First-principles data

compound & symmetry & functional & DOS(EF) [per eV per atom] \\
\hline
HfFeAl & Imma & r²SCAN & 0.53 \\
BaCo2Al9 & P6/mmm, hexagonal & r²SCAN & 0.13 \\
Y3Mn2Ga9 & Immm, orthorhombic & r²SCAN & 0.29 \\
Y4NS3 & I4/mmm, tetragonal & r²SCAN & 0.34 \\
Nb6PtC4 & Cmcm & r²SCAN & 0.42 \\
CuAg5Ga4 & C2/m, monoclinic & r²SCAN & 0.27 \\
Ti10Ga6C & P-31m, trigonal & r²SCAN & 0.70 \\
Pt3Zn10 & Cm, monoclinic & r²SCAN & 0.23 \\
RhInGa2 & Cmcm, orthorhombic & r²SCAN & 0.29 \\
LuGa & Cmcm & r²SCAN & 0.54 \\
CaCo2B2 & Fddd, orthorhombic & r²SCAN & 0.20 \\
Ca6SiBi2 & P-62m, hexagonal & r²SCAN+rVV10 & 0.55 \\